Relaxed structures from a DFT study of Pd on Si's site at the perfect 60° dislocation in Si (Fd-3m)

They can include metastable forms and reference structures, such as a clean host or a free molecule. Learned potentials proposed many of the starting structures, and made any amorphous part.

The defect in the dipole's cell (PdSi575), relaxed in r2SCAN:
576
Lattice="18.2425 -18.9558 -1.0481 21.6862 18.9558 0.6063 0 0 15.3992" pbc="T T T"
Si 23.817 -0.398 -0.199
Si 25.963 0.427 -0.22
Si 17.618 -2.759 -0.065
Si 19.825 -16.2 0.012
Si 22.11 -15.399 0.024
Si 20.046 -6.72 0.047
Si 22.258 -5.922 0.042
Si 15.47 -3.597 0.005
Si 22.1 -3.557 -0.049
Si 29.11 -3.308 0.04
Si 24.31 -2.733 -0.039
Si 15.481 -15.436 0.068
Si 15.636 -13.085 0.136
Si 22.275 -13.03 0.071
Si 17.842 -12.251 0.089
Si 24.549 -12.264 0.111
Si 17.889 -9.891 0.106
Si 24.596 -9.868 0.105
Si 20.1 -9.084 0.08
Si 13.498 -6.837 0.144
Si 26.847 -6.636 0.11
Si 15.638 -5.951 0.085
Si 11.296 -3.18 0.14
Si 13.539 -9.155 0.175
Si 26.851 -9.062 0.164
Si 29.106 -5.753 0.174
Si 11.34 -9.887 0.343
Si 31.562 -2.644 0.332
Si 10.891 -0.932 0.33
Si 32.232 -0.33 0.443
Si 9.129 -6.145 0.482
Si 38.803 -0.426 0.519
Si 34.507 0.393 0.521
Si 6.915 -6.788 0.605
Si 9.143 -3.859 0.587
Si 34.948 2.728 0.731
Si 4.996 -2.747 0.758
Si 30.795 3.832 0.892
Si 33.024 6.763 0.88
Si 5.438 -0.41 0.971
Si 7.711 0.313 1.038
Si 1.151 0.413 0.978
Si 30.811 6.118 1.001
Si 29.043 0.907 1.139
Si 8.401 2.624 1.134
Si 28.599 9.861 1.142
Si 28.639 3.155 1.334
Si 10.84 3.298 1.341
Si 10.841 5.753 1.296
Si 26.439 6.812 1.335
Si 13.093 9.066 1.321
Si 26.4 9.131 1.308
Si 17.676 5.913 1.433
Si 24.298 5.93 1.39
Si 13.095 6.64 1.362
Si 19.887 6.71 1.431
Si 19.839 9.072 1.404
Si 15.352 9.857 1.383
Si 22.05 9.877 1.378
Si 15.407 12.247 1.386
Si 22.102 12.236 1.4
Si 17.68 13.016 1.424
Si 24.308 13.066 1.351
Si 24.465 15.418 1.423
Si 15.617 2.729 1.493
Si 22.307 2.748 1.534
Si 17.825 3.549 1.511
Si 24.46 3.574 1.465
Si 17.875 15.382 1.491
Si 20.147 16.185 1.492
Si 13.969 -0.455 1.672
Si 20.534 -0.412 1.717
Si 27.178 -0.298 1.734
Si 16.106 0.391 1.658
Si 22.712 0.406 1.722
Si 18.757 -15.4 1.948
Si 18.751 -3.567 1.873
Si 25.543 -3.494 1.915
Si 14.367 -2.807 1.922
Si 20.937 -2.759 1.857
Si 27.786 -2.608 1.942
Si 16.521 -16.239 1.972
Si 18.929 -13.039 2.003
Si 21.168 -12.236 1.997
Si 21.219 -9.868 2.005
Si 16.793 -9.099 2.036
Si 23.457 -9.076 2.02
Si 16.735 -6.746 2.01
Si 23.42 -6.696 1.979
Si 18.919 -5.928 1.964
Si 25.656 -5.878 2.013
Si 12.359 -3.911 2.044
Si 14.574 -12.267 2.069
Si 14.61 -9.93 2.096
Si 27.975 -9.911 2.109
Si 30.232 -6.607 2.136
Si 12.434 -6.193 2.122
Si 32.525 -5.879 2.249
Si 10.237 -9.168 2.306
Si 32.64 -3.493 2.287
Si 31.166 0.701 2.265
Si 10.23 -6.867 2.367
Si 34.994 -2.764 2.354
Si 35.502 -0.432 2.443
Si 8.128 -2.952 2.547
Si 37.772 0.379 2.46
Si 5.869 -5.967 2.554
Si 5.943 -3.64 2.651
Si 33.952 3.607 2.673
Si 10.846 -0.899 2.775
Si 31.748 2.926 2.762
Si 34.054 5.937 2.777
Si 2.195 -0.398 2.904
Si 4.482 0.407 2.94
Si 8.569 -0.669 2.959
Si 4.955 2.745 2.997
Si 29.718 6.819 2.977
Si 29.699 9.123 3.038
Si 7.3 3.469 3.061
Si 7.421 5.862 3.093
Si 27.551 6.041 3.241
Si 9.708 6.608 3.197
Si 11.963 9.913 3.223
Si 25.312 9.932 3.227
Si 12.146 2.63 3.321
Si 14.285 5.882 3.309
Si 16.521 6.692 3.347
Si 23.191 6.725 3.313
Si 16.486 9.07 3.316
Si 23.14 9.08 3.294
Si 18.726 9.857 3.331
Si 18.782 12.224 3.345
Si 25.349 12.258 3.262
Si 21.022 13.027 3.337
Si 25.557 2.792 3.409
Si 14.392 3.499 3.383
Si 21.17 3.559 3.438
Si 27.646 3.715 3.369
Si 21.006 5.917 3.36
Si 21.209 15.387 3.405
Si 23.447 16.219 3.38
Si 12.685 0.309 3.501
Si 18.987 2.749 3.455
Si 17.213 -0.421 3.623
Si 19.376 0.402 3.612
Si 23.92 -0.39 3.67
Si 26.089 0.482 3.67
Si 15.478 -3.603 3.845
Si 22.106 -3.552 3.802
Si 17.621 -2.766 3.784
Si 24.325 -2.737 3.817
Si 19.822 -16.197 3.862
Si 15.464 -15.435 3.904
Si 22.105 -15.393 3.873
Si 22.272 -13.026 3.92
Si 17.839 -12.253 3.936
Si 20.1 -9.084 3.928
Si 20.048 -6.719 3.893
Si 15.637 -5.958 3.94
Si 22.261 -5.92 3.891
Si 11.22 -3.001 3.855
Si 15.629 -13.081 3.974
Si 24.545 -12.261 3.958
Si 17.888 -9.892 3.954
Si 24.593 -9.868 3.955
Si 26.848 -9.066 4.014
Si 13.51 -6.877 4.049
Si 26.838 -6.641 3.966
Si 29.09 -5.754 4.035
Si 29.08 -3.307 3.98
Si 13.542 -9.188 4.054
Si 11.337 -9.912 4.198
Si 31.507 -2.644 4.2
Si 32.056 -0.308 4.212
Si 9.138 -6.1 4.319
Si 34.402 0.404 4.331
Si 6.926 -6.763 4.447
Si 9.137 -3.8 4.412
Si 38.807 -0.432 4.372
Si 5.025 -2.749 4.625
Si 34.921 2.729 4.565
Si 33.013 6.735 4.739
Si 1.135 0.418 4.822
Si 30.801 3.772 4.773
Si 5.54 -0.422 4.861
Si 30.8 6.071 4.865
Si 7.883 0.291 4.977
Si 8.434 2.629 4.995
Si 28.603 9.883 4.986
Si 26.427 6.851 5.131
Si 26.397 9.162 5.128
Si 10.856 3.305 5.2
Si 10.847 5.757 5.151
Si 24.295 5.944 5.234
Si 13.096 6.646 5.213
Si 13.087 9.073 5.17
Si 15.346 9.865 5.23
Si 22.053 9.875 5.228
Si 15.393 12.257 5.232
Si 24.315 13.061 5.213
Si 15.607 2.729 5.341
Si 28.714 2.973 5.325
Si 24.441 3.591 5.316
Si 17.673 5.908 5.284
Si 19.887 6.705 5.283
Si 19.84 9.069 5.255
Si 22.106 12.235 5.251
Si 17.669 13.017 5.269
Si 17.834 15.382 5.324
Si 24.486 15.416 5.287
Si 20.121 16.183 5.331
Si 22.294 2.757 5.374
Si 17.823 3.542 5.361
Si 13.838 -0.501 5.495
Si 20.537 -0.411 5.544
Si 16.003 0.38 5.493
Si 22.698 0.415 5.531
Si 18.741 -3.572 5.719
Si 20.918 -2.76 5.694
Si 27.237 -0.317 5.675
Si 16.504 -16.236 5.815
Si 18.748 -15.403 5.796
Si 21.164 -12.24 5.848
Si 23.414 -6.701 5.832
Si 18.924 -5.93 5.813
Si 12.289 -3.742 5.808
Si 25.527 -3.503 5.786
Si 14.373 -2.81 5.76
Si 18.924 -13.043 5.853
Si 14.591 -12.282 5.925
Si 21.215 -9.871 5.856
Si 16.798 -9.099 5.887
Si 23.454 -9.081 5.872
Si 16.742 -6.744 5.86
Si 12.386 -6.068 5.938
Si 25.648 -5.885 5.872
Si 27.774 -2.632 5.885
Si 14.627 -9.956 5.956
Si 27.974 -9.905 5.962
Si 30.226 -6.596 5.998
Si 10.24 -9.152 6.147
Si 32.519 -5.866 6.1
Si 10.221 -6.848 6.207
Si 32.627 -3.476 6.15
Si 34.983 -2.758 6.202
Si 31.365 0.64 6.234
Si 35.458 -0.421 6.257
Si 37.748 0.382 6.291
Si 5.887 -5.962 6.409
Si 8.19 -2.952 6.422
Si 29.085 0.873 6.412
Si 5.989 -3.631 6.516
Si 33.996 3.613 6.539
Si 31.81 2.922 6.639
Si 34.071 5.94 6.633
Si 2.173 -0.394 6.731
Si 4.442 0.418 6.749
Si 4.954 2.75 6.837
Si 29.709 6.836 6.819
Si 8.771 -0.726 6.917
Si 7.3 3.484 6.901
Si 7.42 5.872 6.938
Si 29.703 9.138 6.88
Si 9.708 6.615 7.046
Si 27.57 3.883 7.134
Si 27.502 6.166 7.059
Si 23.145 9.083 7.145
Si 11.962 9.922 7.076
Si 25.33 9.907 7.087
Si 25.368 12.244 7.117
Si 12.149 2.599 7.18
Si 25.546 2.805 7.242
Si 14.389 3.491 7.237
Si 14.28 5.879 7.159
Si 21.013 5.915 7.211
Si 16.517 6.689 7.195
Si 23.198 6.73 7.165
Si 16.482 9.068 7.161
Si 18.721 9.857 7.177
Si 18.776 12.224 7.189
Si 21.016 13.024 7.182
Si 21.193 15.385 7.239
Si 23.428 16.223 7.215
Si 18.99 2.749 7.306
Si 21.175 3.556 7.293
Si 17.211 -0.417 7.439
Si 12.749 0.283 7.424
Si 19.387 0.402 7.443
Si 23.799 -0.391 7.496
Si 25.936 0.46 7.487
Si 22.061 -3.56 7.638
Si 17.616 -2.76 7.629
Si 24.25 -2.732 7.639
Si 19.823 -16.2 7.71
Si 22.109 -15.4 7.723
Si 20.043 -6.724 7.746
Si 22.252 -5.923 7.742
Si 15.469 -3.598 7.702
Si 15.478 -15.438 7.769
Si 15.634 -13.087 7.836
Si 22.274 -13.031 7.771
Si 17.84 -12.253 7.789
Si 24.548 -12.264 7.811
Si 17.887 -9.893 7.806
Si 24.594 -9.869 7.808
Si 20.097 -9.086 7.78
Si 13.497 -6.839 7.844
Si 26.839 -6.636 7.824
Si 15.637 -5.952 7.784
Si 11.299 -3.18 7.841
Si 13.537 -9.158 7.874
Si 26.849 -9.062 7.867
Si 29.092 -5.742 7.907
Si 29.073 -3.297 7.94
Si 11.338 -9.892 8.043
Si 10.893 -0.931 8.03
Si 31.537 -2.644 8.1
Si 9.13 -6.145 8.182
Si 38.798 -0.426 8.214
Si 32.221 -0.333 8.162
Si 34.499 0.39 8.227
Si 6.916 -6.788 8.305
Si 9.146 -3.859 8.288
Si 34.945 2.725 8.434
Si 4.997 -2.747 8.456
Si 30.79 3.815 8.603
Si 33.021 6.756 8.582
Si 5.439 -0.41 8.67
Si 7.713 0.313 8.739
Si 1.149 0.412 8.675
Si 30.807 6.106 8.705
Si 8.402 2.625 8.834
Si 28.599 9.861 8.841
Si 29.029 0.882 8.861
Si 28.632 3.136 9.036
Si 10.841 3.299 9.042
Si 10.842 5.756 8.996
Si 26.438 6.813 9.035
Si 13.088 9.08 9.02
Si 26.399 9.132 9.008
Si 24.308 13.065 9.049
Si 17.676 5.913 9.131
Si 24.292 5.94 9.091
Si 13.093 6.648 9.063
Si 19.888 6.71 9.129
Si 19.839 9.072 9.101
Si 15.349 9.865 9.076
Si 22.051 9.876 9.076
Si 22.102 12.235 9.096
Si 15.399 12.257 9.075
Si 17.674 13.02 9.115
Si 24.465 15.418 9.119
Si 15.618 2.729 9.192
Si 22.3 2.752 9.235
Si 17.827 3.548 9.21
Si 24.45 3.589 9.165
Si 17.849 15.387 9.164
Si 20.132 16.186 9.175
Si 13.97 -0.455 9.372
Si 20.524 -0.409 9.416
Si 27.129 -0.293 9.432
Si 16.108 0.391 9.358
Si 22.699 0.411 9.42
Si 18.758 -15.399 9.647
Si 18.739 -3.567 9.572
Si 25.442 -3.486 9.583
Si 14.371 -2.807 9.623
Si 20.919 -2.757 9.553
Si 16.522 -16.239 9.672
Si 18.929 -13.039 9.703
Si 21.167 -12.236 9.697
Si 21.217 -9.869 9.705
Si 16.792 -9.1 9.736
Si 23.454 -9.076 9.721
Si 16.733 -6.747 9.71
Si 23.414 -6.697 9.681
Si 18.916 -5.928 9.663
Si 25.643 -5.866 9.717
Si 12.362 -3.91 9.745
Si 14.573 -12.269 9.769
Si 14.609 -9.932 9.796
Si 27.978 -9.899 9.813
Si 12.435 -6.193 9.821
Si 27.621 -2.606 9.787
Si 30.242 -6.578 9.858
Si 10.236 -9.169 10.006
Si 32.543 -5.874 9.951
Si 32.68 -3.495 10.02
Si 31.159 0.674 9.997
Si 10.23 -6.868 10.067
Si 35.019 -2.766 10.052
Si 35.506 -0.434 10.146
Si 8.127 -2.952 10.247
Si 37.775 0.381 10.159
Si 5.868 -5.967 10.253
Si 5.942 -3.639 10.35
Si 33.95 3.599 10.377
Si 10.847 -0.899 10.475
Si 31.747 2.907 10.471
Si 34.053 5.931 10.478
Si 2.194 -0.398 10.6
Si 4.482 0.407 10.638
Si 8.569 -0.669 10.659
Si 4.956 2.747 10.696
Si 29.716 6.818 10.677
Si 29.698 9.123 10.737
Si 7.302 3.472 10.761
Si 7.423 5.867 10.793
Si 27.549 6.041 10.94
Si 9.71 6.614 10.899
Si 11.966 9.924 10.935
Si 25.311 9.932 10.927
Si 12.148 2.63 11.021
Si 14.286 5.883 11.005
Si 16.522 6.693 11.044
Si 23.188 6.727 11.017
Si 16.487 9.072 11.01
Si 23.138 9.082 10.995
Si 18.726 9.859 11.026
Si 18.782 12.226 11.037
Si 25.348 12.259 10.961
Si 21.022 13.027 11.032
Si 25.545 2.81 11.108
Si 14.394 3.499 11.082
Si 21.169 3.561 11.141
Si 27.643 3.714 11.066
Si 21.004 5.919 11.061
Si 21.202 15.388 11.09
Si 23.443 16.219 11.072
Si 12.687 0.309 11.201
Si 18.987 2.75 11.157
Si 17.213 -0.421 11.325
Si 19.375 0.403 11.315
Si 23.904 -0.381 11.368
Si 26.069 0.503 11.365
Si 15.48 -3.602 11.549
Si 22.075 -3.551 11.503
Pd 29.164 -3.239 11.543
Si 17.625 -2.765 11.49
Si 24.28 -2.733 11.511
Si 19.826 -16.195 11.561
Si 15.466 -15.437 11.604
Si 22.108 -15.389 11.572
Si 22.276 -13.021 11.62
Si 17.839 -12.253 11.636
Si 20.098 -9.084 11.628
Si 20.043 -6.719 11.593
Si 15.637 -5.958 11.64
Si 22.255 -5.918 11.59
Si 11.221 -3.001 11.555
Si 15.63 -13.083 11.674
Si 24.552 -12.253 11.658
Si 17.886 -9.892 11.654
Si 24.6 -9.853 11.654
Si 26.86 -9.041 11.715
Si 13.51 -6.877 11.749
Si 26.867 -6.59 11.665
Si 13.542 -9.188 11.754
Si 29.131 -5.68 11.765
Si 11.336 -9.912 11.898
Si 32.064 -0.382 11.923
Si 9.138 -6.1 12.019
Si 31.567 -2.745 11.974
Si 34.403 0.391 12.038
Si 6.925 -6.761 12.146
Si 9.137 -3.8 12.111
Si 38.813 -0.432 12.07
Si 5.021 -2.749 12.322
Si 34.924 2.719 12.267
Si 33.013 6.734 12.438
Si 1.14 0.419 12.52
Si 30.8 3.773 12.471
Si 5.539 -0.422 12.56
Si 30.799 6.073 12.565
Si 7.882 0.291 12.676
Si 8.434 2.63 12.694
Si 28.601 9.885 12.685
Si 10.849 5.759 12.849
Si 26.425 6.852 12.83
Si 26.396 9.164 12.828
Si 10.856 3.305 12.899
Si 24.294 5.944 12.938
Si 13.1 6.643 12.911
Si 13.096 9.069 12.869
Si 15.354 9.861 12.929
Si 22.051 9.876 12.928
Si 15.408 12.25 12.931
Si 22.103 12.237 12.95
Si 24.313 13.062 12.911
Si 15.607 2.729 13.04
Si 28.713 2.972 13.02
Si 24.441 3.589 13.024
Si 17.673 5.909 12.984
Si 19.886 6.707 12.984
Si 19.839 9.072 12.954
Si 17.68 13.013 12.968
Si 17.862 15.378 13.02
Si 24.48 15.417 12.983
Si 20.137 16.181 13.027
Si 22.292 2.757 13.079
Si 17.823 3.542 13.062
Si 13.838 -0.5 13.195
Si 16.004 0.38 13.194
Si 22.7 0.415 13.239
Si 20.538 -0.411 13.25
Si 27.249 -0.327 13.325
Si 18.747 -3.571 13.429
Si 20.926 -2.758 13.412
Si 27.784 -2.671 13.374
Si 16.509 -16.234 13.515
Si 18.752 -15.402 13.496
Si 21.166 -12.238 13.548
Si 23.413 -6.697 13.529
Si 18.925 -5.929 13.515
Si 12.29 -3.742 13.508
Si 25.523 -3.493 13.451
Si 14.374 -2.81 13.462
Si 18.925 -13.041 13.553
Si 14.593 -12.28 13.624
Si 21.216 -9.869 13.554
Si 16.798 -9.097 13.587
Si 23.455 -9.078 13.57
Si 16.742 -6.742 13.561
Si 12.386 -6.067 13.638
Si 25.648 -5.877 13.563
Si 14.628 -9.954 13.655
Si 27.981 -9.897 13.658
Si 30.256 -6.6 13.682
Si 10.24 -9.15 13.846
Si 32.553 -5.873 13.807
Si 10.221 -6.847 13.906
Si 32.749 -3.49 13.854
Si 35.056 -2.764 13.921
Si 31.377 0.639 13.914
Si 35.478 -0.422 13.958
Si 37.761 0.385 13.991
Si 5.885 -5.962 14.108
Si 8.187 -2.951 14.119
Si 29.091 0.865 14.091
Si 5.985 -3.63 14.214
Si 33.999 3.615 14.235
Si 31.814 2.923 14.332
Si 34.073 5.942 14.331
Si 2.174 -0.394 14.432
Si 4.442 0.419 14.448
Si 4.954 2.752 14.537
Si 29.708 6.841 14.516
Si 8.769 -0.727 14.616
Si 7.301 3.486 14.6
Si 7.422 5.876 14.637
Si 29.701 9.142 14.578
Si 9.71 6.619 14.744
Si 27.573 3.884 14.83
Si 27.502 6.167 14.757
Si 23.144 9.083 14.846
Si 11.974 9.914 14.773
Si 25.328 9.908 14.787
Si 25.366 12.245 14.817
Si 12.149 2.599 14.879
Si 25.561 2.786 14.94
Si 14.389 3.488 14.936
Si 14.282 5.874 14.859
Si 21.013 5.916 14.913
Si 16.518 6.688 14.896
Si 23.198 6.729 14.869
Si 16.485 9.066 14.863
Si 18.722 9.856 14.879
Si 18.78 12.223 14.892
Si 21.017 13.024 14.884
Si 21.195 15.384 14.945
Si 23.429 16.224 14.917
Si 18.99 2.75 15.008
Si 21.175 3.556 14.996
Si 17.213 -0.417 15.142
Si 12.747 0.283 15.123
Si 19.388 0.402 15.147
